Computed values

Crystal  Case  Method  Remark  0 K thermochemical limit for the reaction [eV]
dissociative attachment process e + Mo(CF₃)Cl₅ → Cl⁻ + Mo(CF₃)Cl₄ in the gas phase  -  ωB97M-V//ωB97X-D3(BJ)  not checked against measurements  -2.34
the gas-phase dissociative electron attachment e⁻ + SeOF2 → SeOF + F⁻  -  ωB97M-V//ωB97X-D3(BJ)  not checked against measurements  0.35
gas-phase DEA pathway of MgCl(NH₂) with MgCl⁻ as the ionic fragment and NH₂ as the neutral fragment  -  CCSD(T)//ωB97X-D3(BJ)  not checked against measurements  2.00
electron-induced loss of a singly charged hydrogen cation from gas-phase HSCH₂CH₂SH leaving neutral HSCHCH₂SH and 2 free electrons  parent molecule: 1,2-ethanedithiol  r²SCAN-D4//ωB97X-D3(BJ)  not checked against measurements  17.29